Cs2RbAuGe4 [Pmmn, No. 59] was studied in r2SCAN+rVV10, where its computed electronic band gap equals 0.92 eV. Within DFT (PBE), LaOs2Si2 [I4/mmm] is found to have a density of 10.59 g/cm3, a cohesion energy of 6.72 eV per atom and a density of states at the Fermi level of 0.49 per eV per atom. Within DFT (PBE), GaTeI [Pmn21] is found to have a density of 4.50 g/cm3 and a cohesion energy of 2.55 eV per atom. In experiments on GaTeI (phase not stated), the density is 4.75 g/cm³. Within HSE06 hybrid DFT, Se2Br [Cm, No. 8] is found to have a computed minimum direct band gap of 2.53 eV. MnTi2Br8 [C2/m, No. 12] was studied in r2SCAN+U+rVV10, where its magnetization M equals 0.00 Bohr magnetons per atom. LiCa2Cd2Tl [Cmcm, No. 63] was studied in r2SCAN meta-GGA, where its magnetization M equals 0.00 Bohr magnetons per atom. Ca2CeYO5 [Cmcm, No. 63] was studied in r2SCAN+U (remark: the magnetic order is undecided), where its magnetization M equals 0.11 Bohr magnetons per atom. Ge3SeS5 [Cc, No. 9] was studied in r2SCAN meta-GGA, where its r2SCAN-calculated ε_inf equals 4.81. Within r2SCAN+rVV10, Ba2GeSe4 [P21/m, No. 11] is found to have a modulus of elasticity in shear of 16 GPa and a tensile modulus of 40 GPa. Within DFT (PBE), CaMgSc2O5 [Cmcm, No. 63] is found to have a density of 3.72 g/cm3, an energy relative to the most stable decomposition products of 17 meV atom⁻¹ and a cohesion energy of 6.24 eV per atom. TiSiS [P4/nmm, No. 129] was studied in r2SCAN meta-GGA, where its energy relative to the most stable decomposition products equals 40 meV atom⁻¹. Li2ZnCl4 [Fd-3m, No. 227] was studied in DFT (PBE), where its computed electronic band gap equals 4.14 eV. Be11CAs6 [R3] was studied in r2SCAN+rVV10, where its formation energy per atom equals -0.12 eV per atom. KAuS [Cmcm, No. 63] was studied in HSE06+D3, where its formation energy per atom equals -0.81 eV per atom. Within r2SCAN+U, NaMnVO4 [P-3, No. 147] is found to have a computed electronic band gap of 3.12 eV. Within r2SCAN+U, Ba2FeO3 [P1, No. 1] is found to have a magnetization M of 0.33 Bohr magnetons per atom. Cd3GaSb3 [Pna21, No. 33] was studied in r2SCAN+rVV10, where its formation energy per atom equals 0.01 eV per atom. Within r2SCAN+rVV10, BaInO2Cl [P4mm, No. 99] is found to have a computed electronic band gap of 1.45 eV. Within r2SCAN meta-GGA, Na5Au3O2 [P4/mmm] is found to have a density of 6.64 g/cm3, an energy relative to the most stable decomposition products of 119 meV atom⁻¹, a cohesion energy of 2.95 eV per atom and a density of states at the Fermi level of 0.02 per eV per atom. AuIrF8 [P21, No. 4] was studied in DFT (PBE), where its density equals 4.51 g/cm3, its energy relative to the most stable decomposition products equals 12 meV atom⁻¹, its cohesion energy equals 3.28 eV per atom and its density of states at the Fermi level equals 0.71 per eV per atom. GdZrTc4 [P-3m1, No. 164] was studied in r2SCAN meta-GGA (remark: the magnetic order is undecided), where its magnetization M equals 0.00 Bohr magnetons per atom. Within r2SCAN meta-GGA, Zr2FeSb2 [Pmn21, No. 31] is found to have a formation energy per atom of -0.61 eV per atom. Li2SO4 [I-42d, No. 122] was studied in DFT (PBE), where its density equals 2.38 g/cm3, its energy relative to the most stable decomposition products equals 33 meV atom⁻¹ and its cohesion energy equals 4.55 eV per atom. When Li2SO4 (α, monoclinic, P21/c) is measured, the density is 2.21 g/cm³. ZrTeO4 [P2/c] was studied in HSE06 hybrid DFT, where its computed minimum direct band gap equals 3.83 eV.